First-principles data

According to r2SCAN+U, CrGe2O6 (space group I4_1md) (remark: the magnetic order is undecided) has a maximum local magnetic moment of 1.86 Bohr magnetons, a net magnetization of 0.28 T and an energy by which FM order is favored over the best competing order of 1.6 meV per magnetic atom.

According to r2SCAN+U+rVV10, Fe2O9Sb2Sc2 (space group Pbam) has a maximum local magnetic moment of 3.73 Bohr magnetons, a net magnetization of 0.00 T and an energy by which FM order is favored over the best competing order of -130.3 meV per magnetic atom.

According to r2SCAN+U, CoCu2O5Sc (space group Pc) has a maximum local magnetic moment of 2.55 Bohr magnetons, a net magnetization of 0.00 T and an energy by which FM order is favored over the best competing order of -6 meV per magnetic atom.

At the r2SCAN meta-GGA level, BCo2Ga (space group P-6m2) shows a maximum local magnetic moment of 0.94 Bohr magnetons, a net magnetization of 0.00 T, an abs(P(E_F)) of 0.00 % and an energy by which FM order is favored over the best competing order of -17.3 meV per magnetic atom.